- Ni₃In₂Sb₂ (space group No. 8): MACE-MPA-0 (machine-learned potential) lowest optical-branch frequency at the BZ center (negative for an imaginary mode) 82.94 cm⁻¹
- In₄GaAs₂Sb₃ (space group No. 160): DFT (PBE) lowest optical-branch frequency at the BZ center (negative for an imaginary mode) 26.21 cm⁻¹
- Fe₃Sn (space group No. 225): DFT (PBEsol) lowest optical-branch frequency at the BZ center (negative for an imaginary mode) 179.2 cm⁻¹
- InGa4P3As2 (space group R3m): MACE-MPA-0+D3(BJ) (machine-learned potential) lowest optical-branch frequency at the BZ center (negative for an imaginary mode) 39.33 cm⁻¹
- W2CSi (space group P-6m2): DFT (r2SCAN) lowest optical-branch frequency at the BZ center (negative for an imaginary mode) 145.4 cm⁻¹
- Ta₅NbN₆ (space group No. 189): MACE-MPA-0 (machine-learned potential) lowest optical-branch frequency at the BZ center (negative for an imaginary mode) -44.71 cm⁻¹
- HfPtGe₂ (space group No. 31): PET-MAD-S 1.6 (machine-learned potential) lowest optical-branch frequency at the BZ center (negative for an imaginary mode) 51.65 cm⁻¹
- ZrTa₄C₅ (space group No. 71): MACE-MPA-0 (machine-learned potential) lowest optical-branch frequency at the BZ center (negative for an imaginary mode) 90.28 cm⁻¹
- Ta₃GeSi₅ (space group No. 5): PET-MAD-S 1.6 (machine-learned potential) lowest optical-branch frequency at the BZ center (negative for an imaginary mode) 119.0 cm⁻¹
- HfVO₄ (space group No. 7): DFT (PBE) lowest optical-branch frequency at the BZ center (negative for an imaginary mode) 121.5 cm⁻¹
- Co₂Ni (space group No. 164): MEAM (force field) lowest optical-branch frequency at the BZ center (negative for an imaginary mode) 138.8 cm⁻¹
- In₂PAs (space group No. 122): DFT (PBE) lowest optical-branch frequency at the BZ center (negative for an imaginary mode) 55.20 cm⁻¹
- CdCuGe (space group No. 46): PET-MAD-S 1.6 (machine-learned potential) lowest optical-branch frequency at the BZ center (negative for an imaginary mode) 70.43 cm⁻¹
- NiCdZnSn (space group No. 156): SevenNet-l3i5 (machine-learned potential) lowest optical-branch frequency at the BZ center (negative for an imaginary mode) 82.46 cm⁻¹
- FeCu₃ (space group No. 123): EAM (force field) lowest optical-branch frequency at the BZ center (negative for an imaginary mode) 117.7 cm⁻¹
- WMoSb₂ (space group No. 187): PET-OMat-S (machine-learned potential) lowest optical-branch frequency at the BZ center (negative for an imaginary mode) 140.4 cm⁻¹